DFT results

Q: What does DFT-PBEsol give for the P interstitial (P_i) in corundum (alumina) (charge state +3)?
A: The d(P–O) for the 3 closest O atoms is 1.61 Å, the P–O bond-stretching force constant (3 nearest O neighbours) is 22.7 eV/Å², the distance between P and its nearest Al neighbour is 2.24 Å and the bond-stretching force constant k between P and its nearest Al neighbor is 14.9 eV/Å².

Task: estimate the DFT-r2SCAN result for a P-on-Ga substitution (PGa) in β-gallium oxide in C2/m, No. 12 (tetrahedrally coordinated Ga site, charge state +2).
Answer: d(P–O) for the 2 closest O atoms 1.54 Å, P–O bond-stretching force constant (2 nearest O neighbours) 28.0 eV/Å², P–O distance (3rd to 4th nearest O atoms) 1.56 Å and P–O stretching force constant for the 3rd to 4th nearest O atoms 25.2 eV/Å²

Q: What does DFT-r2SCAN give for P on Be's site in wurtzite BeO in P63mc (charge +3)?
A: The d(P–O) for the 3 closest O atoms is 1.54 Å, the P–O bond-stretching force constant (3 nearest O neighbours) is 30.7 eV/Å², the distance between P and its 4th closest O neighbour is 1.55 Å and the k_stretch(P–O) for the 4th nearest O is 28.8 eV/Å².

Task: estimate the DFT-HSE06 result for P on Zn's site in wurtzite ZnO in P63mc (charge +3).
Answer: d(P–O) for the 4 closest O atoms 1.56 Å and P–O bond-stretching force constant (4 nearest O neighbours) 25.9 eV/Å²

Q: What does DFT-PBEsol give for P on Hf's site in monoclinic HfO2 in P21/c (charge -1, P relaxed off the site)?
A: The d(P–O) for the nearest O atom among the neighbours of P and of its original site is 1.66 Å, the P–O stretching force constant for the nearest O among the neighbors of P and of its initial site is 13.8 eV/Å², the interatomic distance from P to its 2nd nearest O among the neighbours of P and of its original site is 1.67 Å, the P–O bond-stretching force constant k (2nd closest O among the neighbours of P and of its original site) is 12.5 eV/Å², the d(P–O) for the 3rd closest O neighboring P or its starting site is 1.71 Å and the stretching constant k(P–O) for the 3rd nearest O among atoms neighboring P or its starting site is 10.5 eV/Å².